Computed values

Compound; Case; Functional; Remark; Result
amorphous In-Zn mixed oxide with a molar In-to-Zn ratio of 1:2; "H atom (neighbours Zn at 1.68 Å (which has 3 O), In at 1.86 Å (4 O), Zn at 1.99 Å (4 O); nearest O at 2.46 and 2.50 Å) at an O vacancy holding two H (charge +2; as one H on metal and a hydroxyl; the missing O was bonded to 1 In and 3 Zn; nearest metals Zn at 1.7 Å, In at 1.9 Å, Zn at 2.2 Å, Zn at 2.7 Å and In at 3.3 Å)"; HSE06 on r²SCAN geometries; "such values missed their lab check, which had only other elements; a learned potential made the glass; the sign means little, as η is near 1"; "nuclear quadrupole coupling constant C_Q of ²H -0.052 MHz; quadrupole asymmetry parameter η 0.94"
the reaction Mo((CH3)3CN)2* → Mo(CH3C(CH2)(CH3)N)((CH3)3CN)* + H* on Mo/Si-terminated tetragonal MoSi2(110); -; optB88-vdW//rev-vdW-DF2; this method puts whole depositions too far uphill; ΔE of reaction with adsorbates at infinite separation 0.28 eV
transition state of the gas-phase ligand exchange Ir(hfac)(CO)2 + BH3 → IrH(CO)2 + BH2OC(CF3)(CHC(CF3)(O)); "singlet path, step 2 of 2; hfac: hexafluoroacetylacetonate"; ωB97X-D3(BJ); -; "separation of the boron and oxygen atoms between which the reaction forms a bond 1.51 Å; Mayer bond order of the B–O bond formed in the reaction 0.82"
Ba-doped polar orthorhombic Hf0.5Zr0.5O2 (Pca2₁) with Ba on 3.12% of cation sites and charge-compensating vacancies on 1.56% of O sites; clamped to the polar phase's (111) plane at -2% biaxial strain, in its own lowest orientation, one quasi-random Zr16Hf15BaO63 cell; LDA; not checked against measurements; energy referenced to the polar Pca21 film 0.0 meV per formula unit
substitutional Ce on the Zn site at the 180° domain wall lying in the (21-30) plane of wurtzite ZnO; an IDB* with a kink every 2½ cells, whose step moves those kinks, charge +2, one defect per 89 Å² of wall; LDA on r²SCAN+rVV10 geometries; "not checked against measurements; one structure has almost no gap; uncorrected for its images' field, which can attract the wall"; "energy barrier for the domain wall to step through the defect in the easier direction 0.089 eV; migration barrier for the domain-wall step through the defect, harder direction 0.089 eV; overall energy barrier for the domain wall to pass the defect, easier direction 0.802 eV; overall energy barrier for the domain wall to pass the defect, harder direction 0.806 eV"
amorphous In-Ga-Zn oxide (In:Ga:Zn = 4:2:3); "O atom (neighbours In at 2.05 Å (which has 5 O), In at 2.06 Å (5 O), In at 2.14 Å (5 O); 2.54 Å from the defect) at an O vacancy with one H 3.5 Å away (charge -1; as H on metal; the missing O was bonded to 3 In and 1 Zn; the metals nearest to the vacant site are In at 1.9 Å, In at 2.2 Å, In at 2.2 Å, In at 2.4 Å and Zn at 2.9 Å)"; LAK ΔSCF on r²SCAN geometries; "not checked against measurements; a learned potential made the glass; it may ionize in a larger cell; metals trap two of the electrons, and in HSE06 such forms are almost never as stable as charge +1; without the cell's charged background, about 0.2 eV higher per unit of positive charge"; O 1s chemical shift in binding energy, referenced to the average of all O sites in the defect-free film -1.75 eV
single Pb atom on freestanding 1T-ZrS2 monolayer with one S vacancy in the top S layer; at the transition state for passing through; r²SCAN+rVV10; -; sheet distortion energy (E_dist) 4.28 eV
single substitutional Nb impurity in the surface plane of Ti(0001); -; BEEF-vdW on rescaled rev-vdW-DF2 geometries; "the same calculation in rev-vdW-DF2 missed its lab check on pure metals; magnetic, but relaxed without spin; reference state: magnetic, but relaxed without spin"; segregation energy ΔE_seg referenced to a like site 4.5 Å beneath the surface (negative values favour this site) 0.03 eV
reaction Zr(N(CH3)2)3(Cp)* → Zr(CH3NCH2)(N(CH3)2)2(Cp)* + H* on Si-terminated ZrSi2(021) (axes c < a < b); -; rev-vdW-DF2; "this method missed its lab check; no saddle was found on the path"; "energy barrier of the proposed pathway from the adsorbed reactant 0.85 eV; E_max(proposed path) − E(gas-phase reactant) -0.52 eV"
amorphous Ni55W45 with one added Hf atom; relaxed from the largest voids, mean over sites; PBEsol on r²SCAN geometries; "the same calculation in r2SCAN missed its lab check; a learned potential made the glass; single hops understate the barrier to diffusion"; energy barrier of the most facile single hop 2.85 eV
insertion channel of the gas-phase SiHCl + MoO2Br2 reaction leading to MoO2(SiHBrCl)Br; -; transition-state theory with Eckart tunneling on CCSD(T)//ωB97X-D3(BJ); "the same calculation in ωB97M-V missed its lab check on rates; in ωB97M-V at 300 °C it's limited by collisions, so only an upper bound; overstated, as the saddle lies below the reactants; may be far slower at low pressure; its basis overbinds saddles with such heavy atoms, so the barrier is probably too low"; "common logarithm of the high-pressure limiting rate coefficient in cm³ molecule⁻¹ s⁻¹ at 100 °C -9.5; common logarithm of the high-pressure limiting rate coefficient in cm³ molecule⁻¹ s⁻¹ at 200 °C -9.5; common logarithm of the high-pressure limiting rate coefficient in cm³ molecule⁻¹ s⁻¹ at 300 °C -9.4; common logarithm of the high-pressure limiting rate coefficient in cm³ molecule⁻¹ s⁻¹ at 400 °C -9.4"
N substituting for O near the a-Al2O3/a-In3GaZn2O8 interface; 6.9 Å into the amorphous In3GaZn2O8 from interface 1; r2SCAN; "one site in one model; a metastable level in HSE06; the glass itself may hold the carrier; includes a wider rearrangement of the stack; the same calculation in HSE06 missed its lab check"; "(+3/+2) charge transition level above the VBM of amorphous In3GaZn2O8 0.94 eV; (+2/+1) charge transition level above the VBM of amorphous In3GaZn2O8 1.05 eV; (+1/0) charge transition level above the VBM of amorphous In3GaZn2O8 0.85 eV"
BSG oxide with a 4:15 B-to-Si atomic ratio (simulation cell Si30B8O72); one CO2 molecule, at one cell's lowest site, centred 3.32 Å from the nearest atom of the undisturbed glass, closest contact O to O 3.08 Å, at rest; r²SCAN+rVV10; the glass is a bond-switching model; "QTAIM charge of the molecule -0.01 e; maximum bond length in the molecule 1.170 Å; max. glass-atom displacement 0.09 Å; energy cost of deforming the glass 0.01 eV"
reaction Ni(Me-amd)2* → Ni(CH3NC(CH3)NCH2)(Me-amd)* + H* on Ni/Si-terminated NiSi(111) precovered with 2.6 Si per nm²; 1.54 nm² cell, Me-amd: N,N'-dimethylacetamidinate; harmonic transition-state theory on optB88-vdW//rev-vdW-DF2; "the same calculation in rev-vdW-DF2 missed its lab check on clean surfaces' barriers; the saddle has no imaginary mode on a rigid slab; DFT didn't follow the whole path; may be too fast, as any rise to the separated fragments isn't counted"; log10 γ at 300 °C, γ = reaction probability per gas-surface collision 0.0
one NH3 molecule on free-standing monolayer h-BN with a 13-atom hole (the three rings about one B) whose 9 rim atoms each carry one H; -; HSE06-D3(BJ) on r²SCAN+rVV10 geometries; r2SCAN+rVV10 missed its lab check on the few such cases measured; physical adsorption energy (negative = energetically favorable) -0.310 eV
an O vacancy in amorphous In-Sn oxide (In:Sn = 5:1); mean over sites; DD-PBE0; "a learned potential made the glass; not checked against measurements; some of its traps are shallow in r2SCAN, and may ionise in a larger cell; leaves out sites that trap nothing; at some sites another trap is over 1 eV lower"; "charge-state transition level (2+/0) under the CBM -0.50 eV; energy of the conduction band minimum relative to the (+2/0) transition level, after any downhill hop at each charge -0.74 eV; thermodynamic +2/0 transition level measured down from the CBM, both charges on a single site -0.36 eV"